CdZnTe₂ in R3m, hole carriers
functional: HSE06 with spin–orbit coupling
Seebeck coefficient at 300 K (doping 1e+18 per cm³): 378 μV/K
Seebeck coefficient at 300 K (doping 1e+19 per cm³): 201 μV/K
Seebeck coefficient at 300 K (doping 1e+20 per cm³): 98 μV/K
Seebeck coefficient at 300 K (doping 1e+21 per cm³): 27 μV/K

MgIn₂SnAs₄ in I4̄2m
functional: r2SCAN and r2SCAN+rVV10
static permittivity: 13.6

Mg₂FeSbO₆ in R3, temp. 300 K
functional: r2SCAN+U
lattice thermal conductivity (a): 12 W/(m K)
lattice thermal conductivity (b): 12 W/(m K)
lattice thermal conductivity (c): 13 W/(m K)

BaGeIrO₆ in P312, temp. 300 K
functional: r2SCAN
cubic forces at classical thermal displacements percent of harmonic: 14
four phonon percent of heat carrying phonons scattering: 6
tunnelling percent of conductivity: 3